DFT results

When Si-site B (B_Si) in sinoite (Si2N2O) (charge -1, atom: N with 1 B at 1.61 Å and 2 Si at 1.71 Å, 1.6 Å from the defect) is calculated with r2SCAN, the ground-state q_Bader(N) is -2.25 e and the change in N Bader charge relative to the perfect crystal is 0.06 e.

We ran r2SCAN + Landauer transport on the CsCl-type RuAl Σ3 (112)[1-10] symmetric tilt boundary with interstitial O (4.59 solute atoms per nm²) (remark: this method missed its lab check on pure metals' clean boundaries) and found that its Δγ_GB (specific resistance change from the clean GB) is 0.632 fΩ m², its areal resistance is 1.29 fΩ m², its mean electron reflectance is 63.8 % and its Landauer conductance divided by cross-sectional area is 0.4954 ×10¹⁵ S/m².

We ran HSE06 on the complex formed by Hf-site Mg and an O vacancy (Mg_Hf–V_O) in monoclinic HfO2 (charge -1, spin 1/2, on the O site with 3 Hf at a mean 2.08 Å, about C1 symmetry, nucleus: Hf with 7 O at 2.05 to 2.25 Å, 3.38 Å from the atom with the most spin) and found that its N↑ − N↓ in the atom's Voronoi cell is 0.007 electrons, its PAW-sphere s spin population of the atom is 0.001 electrons and its d-projected spin magnetization within the atom's PAW sphere is 0.007 electrons.

When a Ga atom (bonded to 4 O at 1.80 to 1.90 Å) (the lower in coupling of 2 such) in amorphous phase of In-Ga-Zn-O with 2:3:1 cation stoichiometry (defect-free, quenched sample 1) is calculated with r2SCAN with semicore states (remark: such values missed their lab check; a learned potential made the glass), the ⁷¹Ga quadrupolar coupling constant C_Q is -21.2 MHz.

When the surface reaction NH3_ads → NH2_ads + H_ads on Ir(111) with 13.6 × 10¹⁴ cm⁻² of preadsorbed F (1.03 nm² cell) is calculated with rev-vdW-DF2 (remark: not checked against measurements), the energy change of the surface reaction, each species adsorbed on its own is 1.36 eV.

When the reaction [C8H17O3P]H* + Ru(EtCp)2 → [C8H17O3P]Ru(EtCp)* + EtCpH (Ru(EtCp)2 = bis(ethylcyclopentadienyl)ruthenium) at a full inhibitor layer of octylphosphonic acid (bound by OctPO3H2 + OH* → PC8H18O3* + H2O; 0.7 per nm²) on methyl-terminated amorphous SiO2 with residual OH (2.8 Si-CH3 and 1.4 OH per nm²), a model of SiOCH (1.45 nm² cell) is calculated with ωB97M-V//r2SCAN+rVV10 (remark: not checked against measurements; one patch of a glass that a learned potential made; the separated products may be too high; the slab may have a lower form), the reaction energy between isolated reactants and isolated products is 2.03 eV.

When an N atom (in C9H24HfN3; bonded to 2 C and Hf, and to Si of the surface; N-C 1.45 to 1.49 Å, N-Hf 2.28 Å, N-surface Si 1.81 Å) of the adsorbed product of the step Hf(NEtMe)4 → Hf(NEtMe)3* + NEtMe* on clean β-Si3N4(0001) surface (coverage 0.67 per nm²) is calculated with PBEsol ΔSCF on r2SCAN+rVV10 geometries (remark: not checked against measurements; the surface is metastable, as it has a lower form; the product may have lower forms), the N 1s core-electron binding energy (CEBE) relative to that of N with 2 C and one Hf as bonded neighbors in the free TEMAH molecule is 2.69 eV.

When Ru(EtCp)2 adsorbed on bare TiN(100) (coverage 0.86 per nm², intact) is calculated with r2SCAN+rVV10, the net Bader charge of the adsorbate is -0.08 e and the adsorbate-induced work function change is -0.38 eV.